optPBE-vdW predicts that cubic Yb2FeH6 (space group Fm-3m) (remark: 4f levels left out) has a median optical transition energy E_med of 7.127 eV.